Calculated properties

1. monoclinic SnGe₂SiO₈ in C2/m: r²SCAN unit-cell parameter a 8.774 angstrom, length of lattice vector b 5.838 angstrom, c-axis lattice parameter 4.469 angstrom, crystallographic density Dx 6.095 g/cm^3, mean NN distance 1.839 angstrom, β angle of the conventional unit cell 91.04 deg
2. tetragonal HfZrSi₂O₈ in I4̄, (001) in-plane biaxial strain of +2.4%: r²SCAN unit-cell parameter a 4.843 angstrom, c-axis lattice parameter 10.28 angstrom, crystallographic density Dx 6.253 g/cm^3, mean NN distance 1.752 angstrom, minimum first-shell coordination distance d_min of Zr 2.201 angstrom, longest Zr–X distance (X = first-shell neighbor) 2.251 angstrom
3. cubic Hf₃TaN in Pm3̄m: r²SCAN unit-cell parameter a 4.431 angstrom, crystallographic density Dx 13.94 g/cm^3, mean NN distance 2.399 angstrom
4. trigonal InGaSTe in P3̄m1, (0001) in-plane biaxial strain of -0.5%: r²SCAN+D3(BJ) unit-cell parameter a 3.931 angstrom, c-axis lattice parameter 16.68 angstrom, crystallographic density Dx 5.120 g/cm^3, mean NN distance 2.565 angstrom, minimum first-shell coordination distance d_min of In 2.608 angstrom, longest In–X distance (X = first-shell neighbor) 2.766 angstrom
5. Ruddlesden–Popper Sr₃Ti₂O₇, (001) in-plane biaxial strain of -1.6%: r²SCAN unit-cell parameter a 3.840 angstrom, c-axis lattice parameter 20.57 angstrom, crystallographic density Dx 5.154 g/cm^3, mean NN distance 2.099 angstrom, minimum first-shell coordination distance d_min of Ti 1.920 angstrom, longest Ti–X distance (X = first-shell neighbor) 2.003 angstrom; vs measured: unstrained Sr3Ti2O7 (Ruddlesden-Popper n=2, I4/mmm): a = 3.9 Å
6. SrCaO2 in R-3m: r²SCAN unit-cell parameter a 3.526 angstrom, c-axis lattice parameter 17.33 angstrom, crystallographic density Dx 4.264 g/cm^3, mean NN distance 2.473 angstrom, minimum first-shell coordination distance d_min of Ca 2.449 angstrom, longest Ca–X distance (X = first-shell neighbor) 2.449 angstrom
7. orthorhombic Zn₄Se₃Te in Pmm2: r²SCAN+rVV10 unit-cell parameter a 4.114 angstrom, length of lattice vector b 8.214 angstrom, c-axis lattice parameter 5.607 angstrom, crystallographic density Dx 5.486 g/cm^3, mean NN distance 2.529 angstrom, average distance between Se and its 4 nearest neighbours 2.513 angstrom
8. orthorhombic InGa₃PSb₂As in Pmm2, uniaxial [001] strain of -3%: HSE06 unit-cell parameter a 4.266 angstrom, length of lattice vector b 8.488 angstrom, c-axis lattice parameter 5.795 angstrom, crystallographic density Dx 5.329 g/cm^3, mean NN distance 2.507 angstrom, minimum first-shell coordination distance d_min of P 2.424 angstrom
9. orthorhombic TiTaNi₂Al₄ in Pmm2, uniaxial [001] strain of -1%: r²SCAN unit-cell parameter a 2.906 angstrom, length of lattice vector b 4.367 angstrom, c-axis lattice parameter 8.984 angstrom, crystallographic density Dx 6.614 g/cm^3, mean NN distance 2.541 angstrom, minimum first-shell coordination distance d_min of Ni 2.425 angstrom
10. Rb2Au2SeS in Amm2: HSE06 unit-cell parameter a 7.049 angstrom, length of lattice vector b 6.816 angstrom, c-axis lattice parameter 8.277 angstrom, crystallographic density Dx 5.645 g/cm^3, mean NN distance 2.713 angstrom, average distance between S and its 2 nearest neighbours 2.315 angstrom
11. cubic Ge₅SiN₈ in F4̄3m, (111) in-plane biaxial strain of -0.75%: r²SCAN unit-cell parameter a 8.102 angstrom, crystallographic density Dx 6.287 g/cm^3, mean NN distance 1.871 angstrom, minimum first-shell coordination distance d_min of N 1.800 angstrom, longest N–X distance (X = first-shell neighbor) 1.998 angstrom, strain component in the direction normal to (111) 0.227 %
12. orthorhombic CrNi₅ in Cmmm: GGA-PBEsol unit-cell parameter a 3.470 angstrom, length of lattice vector b 10.39 angstrom, c-axis lattice parameter 3.485 angstrom, crystallographic density Dx 9.136 g/cm^3, mean NN distance 2.432 angstrom, average distance between Cr and its 12 nearest neighbours 2.444 angstrom
13. TlCdF2Cl in P4mm: rVV10 unit-cell parameter a 4.454 angstrom, c-axis lattice parameter 5.458 angstrom, crystallographic density Dx 5.986 g/cm^3, mean NN distance 2.434 angstrom, average distance between Tl and its 4 nearest neighbours 2.854 angstrom
14. 1T-HfSe2 in P-3m1, at 1 GPa: r²SCAN+D3(BJ) unit-cell parameter a 3.726 angstrom, c-axis lattice parameter 6.076 angstrom, crystallographic density Dx 7.649 g/cm^3, mean NN distance 2.655 angstrom, minimum first-shell coordination distance d_min of Se 2.655 angstrom, longest Se–X distance (X = first-shell neighbor) 2.655 angstrom; vs measured: HfSe2 (P-3m1) at ambient pressure: density = 7.46 g/cm³; HfSe2 (hexagonal, P-3m1) at ambient pressure: a = 3.75 Å
15. orthorhombic Al₄P₂AsSb in Amm2: r²SCAN unit-cell parameter a 4.027 angstrom, length of lattice vector b 8.061 angstrom, c-axis lattice parameter 11.41 angstrom, crystallographic density Dx 3.287 g/cm^3, mean NN distance 2.430 angstrom, minimum first-shell coordination distance d_min of P 2.378 angstrom
16. rhombohedral tellurium in R3̄, pressurized to 1 GPa: HSE06 unit-cell parameter a 12.22 angstrom, c-axis lattice parameter 4.805 angstrom, crystallographic density Dx 6.133 g/cm^3, mean NN distance 2.799 angstrom, minimum first-shell coordination distance d_min of Te 2.799 angstrom, longest Te–X distance (X = first-shell neighbor) 3.507 angstrom; vs measured: Te (A8, P3121) at ambient pressure: density = 6.2 g/cm³ (293 K)
17. tetragonal Ca₂Ru₂GaSi in P4mm: r²SCAN unit-cell parameter a 4.367 angstrom, c-axis lattice parameter 6.477 angstrom, crystallographic density Dx 5.111 g/cm^3, mean NN distance 2.607 angstrom, average distance between Ru and its 4 nearest neighbours 2.440 angstrom
18. Sr2Sc2O5 in C2/m, at 10 GPa: r²SCAN unit-cell parameter a 11.23 angstrom, length of lattice vector b 4.014 angstrom, c-axis lattice parameter 6.338 angstrom, crystallographic density Dx 4.863 g/cm^3, mean NN distance 2.126 angstrom, minimum first-shell coordination distance d_min of Sr 2.398 angstrom
19. monoclinic K₂YBiS₄ in P2/m: HSE06 unit-cell parameter a 7.098 angstrom, length of lattice vector b 4.076 angstrom, c-axis lattice parameter 7.712 angstrom, crystallographic density Dx 3.939 g/cm^3, mean NN distance 2.885 angstrom, β angle of the conventional unit cell 107.7 deg
20. tetragonal NaAg₂Cl₃ in I4/mmm: r²SCAN unit-cell parameter a 3.933 angstrom, c-axis lattice parameter 16.69 angstrom, crystallographic density Dx 4.439 g/cm^3, mean NN distance 2.772 angstrom
21. 4H-zinc monosulfide, uniaxial [112̄0] strain of +2%: r²SCAN unit-cell parameter a 3.805 angstrom, c-axis lattice parameter 12.42 angstrom, crystallographic density Dx 4.100 g/cm^3, mean NN distance 2.335 angstrom, minimum first-shell coordination distance d_min of Zn 2.334 angstrom, longest Zn–X distance (X = first-shell neighbor) 2.346 angstrom; vs measured: unstrained ZnS (4H, P63mc): a = 3.82, c = 12.48 Å; unstrained ZnS (β, hexagonal 6mm, P63mc): density = 4.1 g/cm³ (single crystal)
22. orthorhombic PdNiAuIn in Pmmm, (001) in-plane biaxial strain of -1%: r²SCAN unit-cell parameter a 3.747 angstrom, length of lattice vector b 3.969 angstrom, c-axis lattice parameter 4.146 angstrom, crystallographic density Dx 12.84 g/cm^3, mean NN distance 2.729 angstrom, minimum first-shell coordination distance d_min of Au 2.729 angstrom
23. orthorhombic MoWGe₄ in Cmmm, pressurized to 6 GPa: r²SCAN unit-cell parameter a 4.648 angstrom, length of lattice vector b 8.105 angstrom, c-axis lattice parameter 4.649 angstrom, crystallographic density Dx 10.81 g/cm^3, mean NN distance 2.647 angstrom, minimum first-shell coordination distance d_min of Mo 2.671 angstrom
24. trigonal InGa₂PSb₂ in P3m1: r²SCAN unit-cell parameter a 4.277 angstrom, c-axis lattice parameter 10.58 angstrom, crystallographic density Dx 5.240 g/cm^3, mean NN distance 2.550 angstrom, minimum first-shell coordination distance d_min of Sb 2.636 angstrom, longest Sb–X distance (X = first-shell neighbor) 2.807 angstrom